When Na2Si2O5 (space group #14) is calculated with r2SCAN meta-GGA, the mean Bader charge (Na) is 0.89 e, the mean Bader charge (Si) is 3.33 e and the mean Bader charge (O) is -1.69 e.
We ran r2SCAN meta-GGA on the Sr-Pd-Cu-Zn compound SrPdCuZn2 (space group #44) and found that its mean Bader charge (Sr) is 1.39 e, its mean Bader charge (Pd) is -0.94 e, its mean Bader charge (Cu) is -0.24 e and its mean Bader charge (Zn) is -0.11 e.
When the lithium promethium iron oxide LiPm2FeO6 (space group #148) is calculated with r2SCAN+U, the mean Bader charge (Li) is 0.90 e, the mean Bader charge (Pm) is 2.22 e, the mean Bader charge (Fe) is 1.99 e and the mean Bader charge (O) is -1.22 e.
We ran r2SCAN meta-GGA on the Ca-Pt-Al compound Ca3Pt2Al2 (space group #57) and found that its mean Bader charge (Ca) is 1.36 e, its mean Bader charge (Pt) is -2.75 e and its mean Bader charge (Al) is 0.72 e.
When the cerium americium nitride Ce4AmN5 (space group #139) is calculated with r2SCAN meta-GGA, the mean Bader charge (Ce) is 1.78 e, the mean Bader charge (Am) is 1.55 e and the mean Bader charge (N) is -1.73 e.
When the La-Ir-Ga compound La2IrGa2 (space group #12) is calculated with r2SCAN meta-GGA, the mean Bader charge (La) is 1.35 e, the mean Bader charge (Ir) is -1.67 e and the mean Bader charge (Ga) is -0.52 e.
When Ba2Pd6SiSb (space group #166) is calculated with r2SCAN meta-GGA, the mean Bader charge (Ba) is 1.35 e, the mean Bader charge (Pd) is -0.58 e, the mean Bader charge (Si) is 0.77 e and the mean Bader charge (Sb) is 0.03 e.
When the Ba-Ag-Zn compound BaAg6Zn2 (space group #123) is calculated with r2SCAN meta-GGA, the mean Bader charge (Ba) is 1.28 e, the mean Bader charge (Ag) is -0.18 e and the mean Bader charge (Zn) is -0.09 e.
When the Mg-Cu-In compound Mg3Cu8In (space group #156) is calculated with r2SCAN meta-GGA, the mean Bader charge (Mg) is 1.58 e, the mean Bader charge (Cu) is -0.60 e and the mean Bader charge (In) is 0.04 e.
We ran r2SCAN+rVV10 on Ca5BiP2 (space group I4/mcm) and found that its mean Bader charge (Ca) is 1.34 e, its mean Bader charge (Bi) is -2.11 e and its mean Bader charge (P) is -2.08 e.
We ran r2SCAN meta-GGA on the gold indium antimonide Au3InSb2 (space group #139) and found that its mean Bader charge (Au) is -0.62 e, its mean Bader charge (In) is 0.79 e and its mean Bader charge (Sb) is 0.53 e.
When the zinc iron rhodium oxide Zn2Fe3RhO8 (space group #166) is calculated with r2SCAN+U, the mean Bader charge (Zn) is 1.35 e, the mean Bader charge (Fe) is 1.91 e, the mean Bader charge (Rh) is 1.35 e and the mean Bader charge (O) is -1.22 e.
We ran r2SCAN meta-GGA on the La-Co-Rh-Au compound La8CoRh2Au (space group #10) and found that its mean Bader charge (La) is 1.02 e, its mean Bader charge (Co) is -1.86 e, its mean Bader charge (Rh) is -2.12 e and its mean Bader charge (Au) is -2.08 e.
When C10H15ClN4O4 (space group #4) is calculated with r2SCAN+rVV10, the mean Bader charge (C) is 0.58 e, the mean Bader charge (H) is 0.10 e, the mean Bader charge (O) is -0.85 e, the mean Bader charge (N) is -0.91 e and the mean Bader charge (Cl) is -0.32 e.
When ordered K1.5Na0.5CeS3 (space group #12) is calculated with r2SCAN+rVV10, the mean Bader charge (K) is 0.81 e, the mean Bader charge (Na) is 0.86 e, the mean Bader charge (Ce) is 1.98 e and the mean Bader charge (S) is -1.21 e.
We ran r2SCAN meta-GGA on the Co-Ir-Pt compound Co2IrPt (space group #166) and found that its mean Bader charge (Co) is 0.43 e, its mean Bader charge (Ir) is -0.42 e and its mean Bader charge (Pt) is -0.43 e.
We ran r2SCAN meta-GGA on the Nb-Cu-Zn-In compound NbCuZnIn (space group #47) and found that its mean Bader charge (Nb) is 0.82 e, its mean Bader charge (Cu) is -0.45 e, its mean Bader charge (Zn) is -0.27 e and its mean Bader charge (In) is -0.10 e.
When NASICON-type AgHf2(PO4)3 is calculated with r2SCAN meta-GGA, the mean Bader charge (Ag) is 0.77 e, the mean Bader charge (Hf) is 2.86 e, the mean Bader charge (P) is 3.92 e and the mean Bader charge (O) is -1.52 e.
We ran r2SCAN meta-GGA on the Hf-Pt-Au compound Hf2PtAu6 (space group #12) and found that its mean Bader charge (Hf) is 1.94 e, its mean Bader charge (Pt) is -0.89 e and its mean Bader charge (Au) is -0.50 e.
We ran r2SCAN+rVV10 on C18H17Cl2NO5 (space group P1) and found that its mean Bader charge (C) is 0.19 e, its mean Bader charge (H) is 0.08 e, its mean Bader charge (O) is -0.90 e, its mean Bader charge (N) is 0.37 e and its mean Bader charge (Cl) is -0.29 e.
When the sodium bismuth indium telluride Na4Bi3InTe8 (space group #166) is calculated with r2SCAN+rVV10, the mean Bader charge (Na) is 0.84 e, the mean Bader charge (Bi) is 0.88 e, the mean Bader charge (In) is 0.97 e and the mean Bader charge (Te) is -0.88 e.
When NaCSO3Cl3·H2O (space group P21/c) is calculated with r2SCAN+rVV10, the mean Bader charge (Na) is 0.90 e, the mean Bader charge (H) is 0.62 e, the mean Bader charge (C) is 0.29 e, the mean Bader charge (S) is 3.49 e, the mean Bader charge (Cl) is -0.15 e and the mean Bader charge (O) is -1.37 e.
We ran r2SCAN meta-GGA on the Y-Cu-Ga compound Y2Cu3Ga5 (space group #72) and found that its mean Bader charge (Y) is 1.69 e, its mean Bader charge (Cu) is -0.60 e and its mean Bader charge (Ga) is -0.32 e.
When the strontium iron molybdenum oxide Sr2FeMoO6 (space group #87) is calculated with r2SCAN+U, the mean Bader charge (Sr) is 1.63 e, the mean Bader charge (Fe) is 1.93 e, the mean Bader charge (Mo) is 2.65 e and the mean Bader charge (O) is -1.31 e.
We ran r2SCAN meta-GGA on the Ta-V-Ga compound TaV5Ga6 (space group #10) and found that its mean Bader charge (Ta) is 0.43 e, its mean Bader charge (V) is 0.67 e and its mean Bader charge (Ga) is -0.63 e.
When the lanthanum magnesium germanide La3Mg4Ge4 (space group #71) is calculated with r2SCAN meta-GGA, the mean Bader charge (La) is 1.30 e, the mean Bader charge (Mg) is 1.33 e and the mean Bader charge (Ge) is -2.30 e.
When La2Cu2Ag (space group Cmmm) is calculated with r2SCAN meta-GGA, the mean Bader charge (La) is 1.34 e, the mean Bader charge (Cu) is -0.79 e and the mean Bader charge (Ag) is -1.09 e.
We ran r2SCAN meta-GGA on Sr2ZnSnS5 (space group Cmc21) and found that its mean Bader charge (Sr) is 1.55 e, its mean Bader charge (Zn) is 0.92 e, its mean Bader charge (Sn) is 1.67 e and its mean Bader charge (S) is -1.14 e.
We ran r2SCAN+rVV10 on C24H32Br2N4O6 (space group #2) and found that its mean Bader charge (C) is 0.40 e, its mean Bader charge (H) is 0.11 e, its mean Bader charge (O) is -1.24 e, its mean Bader charge (N) is -1.34 e and its mean Bader charge (Br) is -0.06 e.
When the Mg-Mn-Ru compound MgMnRu2 (space group #123) is calculated with r2SCAN meta-GGA, the mean Bader charge (Mg) is 1.57 e, the mean Bader charge (Mn) is 0.70 e and the mean Bader charge (Ru) is -1.13 e.
We ran r2SCAN meta-GGA on the Sc-Ni-Ir-Cu compound Sc4NiIrCu2 (space group #166) and found that its mean Bader charge (Sc) is 1.53 e, its mean Bader charge (Ni) is -1.62 e, its mean Bader charge (Ir) is -2.31 e and its mean Bader charge (Cu) is -1.10 e.
We ran r2SCAN meta-GGA on ordered ZrPdCuIn0.5Al0.5 (space group #115) and found that its mean Bader charge (Zr) is 1.59 e, its mean Bader charge (Pd) is -1.50 e, its mean Bader charge (Cu) is -0.67 e, its mean Bader charge (In) is 0.03 e and its mean Bader charge (Al) is 1.14 e.